MnZnO2 (space group P-6m2) by MACE-MPA-0 (machine-learned potential) (remark: not the ground state) → atomic volume 12.7 Å³ per atom
MgZn3Ge4O12 (space group C2) by rigid-ion Morse (force field) → atomic volume 12.9 Å³ per atom
Li3LaCSe (space group P3m1) by DFT (PBE) → atomic volume 16.1 Å³ per atom
HfTiGe2Si2 (space group F222) by PET-OMat-S (machine-learned potential) → atomic volume 16.2 Å³ per atom
YScAl2N4 (space group Pmm2) by DFT (LDA) → atomic volume 10.5 Å³ per atom
Li6La2C2SeS (space group Cm) by PET-MAD-S 1.6+D3(BJ) (machine-learned potential) → atomic volume 14.9 Å³ per atom
Al3As2P (space group Cmc21) by GFN1-xTB (tight binding) → atomic volume 21.5 Å³ per atom
BiInS3 (space group Cm) by PBE+D3(BJ) → atomic volume 23.6 Å³ per atom